Calculated properties

compound; space group; case; theory; remark; result
hydroxylated α-cristobalite SiO2(101) (single silanols, 4.9 OH/nm²); -; "reaction O-AlMe(OiPr)* + H2 → O-AlH(OiPr)* + CH4 (co-reactant's ligand exchange; following O-H* + AlMe2(OiPr) → O-AlMe(OiPr)* + CH4; the grafted Al is bonded to one O and one OH of the surface), simulation cell of area 1.63 nm²"; r²SCAN+rVV10; -; newly formed Al–H bond distance in the final state 1.58 Å
gas-phase proton-transfer reaction WO(CH3O)F3 + CH3OH → WO(CH3O)2F2 + HF; -; -; transition-state theory with Eckart tunneling on PW6B95-D3(BJ)//ωB97X-D3(BJ); "the same calculation in ωB97M-V missed its lab check on rates; overstated, as the saddle lies below the reactants"; "decadic logarithm of the reaction rate constant in cm³ per molecule per second at 100 °C in the high-pressure limit -15.1; decadic logarithm of the reaction rate constant in cm³ per molecule per second at 200 °C in the high-pressure limit -15.1; decadic logarithm of the reaction rate constant in cm³ per molecule per second at 300 °C in the high-pressure limit -15.1; decadic logarithm of the reaction rate constant in cm³ per molecule per second at 400 °C in the high-pressure limit -15.0"
hafnium zirconate; Pc; Y incorporated on the Zr sublattice, polar orthorhombic phase, Hf and Zr in alternate (001) planes, charge +1, spin 1, about C1 symmetry, nucleus: O with 2 Hf at 2.08 to 2.13 Å, 1 Zr at 2.20 Å and 1 Y at 3.04 Å, 4.61 Å from the atom with the most spin; HSE06; a lower, rearranged state exists; integrated p spin density inside the atomic PAW sphere 0.041 electrons
clean (0001) surface of ruthenium; -; gain peak (mostly the antisymmetric deformation of CH3 bonded to C) in the infrared difference spectrum (after less before, reacting groups only, field normal to the surface, 20 cm-1 line width) of the step AlMe2(OiPr) → AlMe(OiPr)* + Me*, simulation cell of 1.0 nm²; r²SCAN+rVV10; "such values missed their lab check in r2SCAN+rVV10; the product may have lower forms"; ω_harm 1468 1/cm
aqueous cleavage of the Si-B bond of SiH2(OH)-BH3⁻ (a cluster model of boron-doped silicon) by F⁻ with NH4⁺; -; with 3 extra waters treated explicitly, 1 mol L⁻¹ preassembled etchant, direct pathway involving no adduct; DLPNO-CCSD(T)/CBS//B3LYP-D4 plus ωB97M-V/SMD solvation; "this method missed its lab check; the change with temperature is unreliable"; log10 k (Eyring, per bond, k in s⁻¹, 80 °C, 1 M preassociated etchant) -7.5
bare GaN(10-10); -; O atom (bonded to C and Al, and to Ga of the surface) of intact adsorbed AlMe2(OiPr), coverage 1.01 per nm²; PBEsol ΔSCF on r²SCAN+rVV10 geometries; "not checked against measurements; at best metastable, as a reacted form is lower"; O 1s core-electron binding energy shift (ΔCEBE) from O bonded to both C and Al in an isolated (CH3)2AlOCH(CH3)2 molecule -0.09 eV
substitutional Sb on the Ni site in amorphous Ni50Ta50; -; unweighted average over sites; r2SCAN; "this method missed its lab check; a learned potential made the glass; some hops end in hardly any well; only 2 sites gave a value; sites were chosen for an easy hop of the host's atom"; activation energy of the vacancy hop relative to that of Ni itself (difference in barriers minus vacancy binding) -0.56 eV
CO* → C* + O* reaction on silicon-terminated NiSi2(111) precovered with 15.6 silicon atoms per nm²; -; A = 1.15 nm²; harmonic transition-state theory on r²SCAN+rVV10//rev-vdW-DF2; "the same calculation in rev-vdW-DF2 missed its lab check on clean surfaces' barriers; the surface itself rearranges; an adsorbed state may be short-lived; the barrier may be too high, as the path starts above the reactants' lowest state"; common logarithm of the rate constant of the back reaction in s⁻¹ per site, at 300 °C and unit coverages 1.5
polar orthorhombic HfO2 (space group Pca2_1) with compensating V_O on 3.12% of O sites and La on 12.5% of cation sites, the dopants filling adjacent cation planes normal to the b axis in turn; -; Hf28La4O62 cell at its equilibrium lattice parameters; r²SCAN+rVV10; -; "mean net Bader charge of La 2.13 e; mean net Bader charge of Hf 2.72 e; mean net Bader charge of O -1.37 e"
monoclinic zirconium(IV) oxide; P21/c; La–Cl defect pair (La(Zr)–Cl(O)), charge +1, spin 1/2, on the O site with 3 Zr at a mean 2.09 Å, about C1 symmetry, nucleus: Zr with 6 O at 2.04 to 2.23 Å and 1 Cl at 2.60 Å, 4.94 Å from the atom with the most spin; HSE06; "this charge is never the stable one; the isotropic part is numerically unsure by about 3 MHz; the isotropic part lacks core polarization"; ⁹¹Zr Fermi contact term A_iso -9.58 MHz
amorphous In-Ga-Zn oxide (In:Ga:Zn = 2:1:2); -; "Zn atom (bonded to 4 O; 3.54 Å from the defect) at interstitial H (charge -1; as a hydroxyl; nearest metals Zn at 2.4 Å, Zn at 2.5 Å, In at 2.7 Å, In at 2.9 Å and In at 3.0 Å)"; LAK on r²SCAN geometries; "such values missed their lab check; a learned potential made the glass; it may ionize in a larger cell; metals trap two of the electrons, and in HSE06 such forms are almost never as stable as charge +1; includes a lasting rearrangement of the glass"; ⁶⁷Zn quadrupole coupling constant (C_Q) 22.0 MHz
amorphous Ga2O3; -; "O atom (bonded to 3 Ga; 3.31 Å from the defect) at an O vacancy holding one H (charge +1; as H on metal; the missing O was bonded to 3 Ga; nearest metals Ga at 1.9 Å, Ga at 2.0 Å, Ga at 2.4 Å, Ga at 2.8 Å and Ga at 3.6 Å)"; HSE06 on r²SCAN geometries; "such values missed their lab check; a learned potential made the glass"; nuclear quadrupole coupling constant C_Q of ¹⁷O 6.69 MHz
2D SiTe (monolayer, SnS prototype); -; displacement rotated to the zigzag direction, cell fixed to the polar phase; r2SCAN; "not checked against measurements; the gap closes away from the polar form, so it's sensitive to the k-mesh; the gap closes, so it's sensitive to the k-mesh"; ΔE vs. the polar structure 150.46 meV per 4-atom cell
H–Ge(100)(2×1) with one Ge–H bond per dimer atom; -; "F atom (bonded to Ge of the surface; F-surface Ge 1.79 Å) of reacted XeF2 (split into Xe (with no bond to the surface) and 2 × F (on Ge)), coverage 0.78 × 10¹⁴ cm⁻²"; r²SCAN ΔSCF on r²SCAN+rVV10 geometries; "its lab check passed, but had no case like this; other products may be lower"; F 1s binding energy (referenced to the vacuum level of the adsorbate-free surface, calibrated to one measured line) 689.17 eV
MgZn3Se4; P-43m; Sn incorporated on the Zn sublattice, ordered alloy; r2SCAN; -; "number of unpaired electrons in the +2 charge state 0.0; number of unpaired electrons in the +1 charge state 1; number of unpaired electrons in the 0 charge state 0.0; on-site magnetic moment of Sn in the +1 charge state, integrated over the PAW sphere 0.17 μ_B"
amorphous In-Ga-Zn oxide (In:Ga:Zn = 4:1:1); -; "O atom (bonded to 3 In and 1 Zn; 2.89 Å from the defect) at an O vacancy holding one H (charge -1; as H on metal; the missing O was bonded to 1 In and 2 Ga; nearest metals Ga at 1.6 Å, In at 1.7 Å, Ga at 2.1 Å, In at 3.5 Å and In at 3.6 Å)"; r2SCAN; "such values missed their lab check; a learned potential made the glass; it may ionize in a larger cell; metals trap two of the electrons, and in HSE06 such forms are almost never as stable as charge +1"; "nuclear quadrupole coupling constant C_Q of ¹⁷O -2.12 MHz; asymmetry η_Q of the quadrupole coupling tensor 0.58"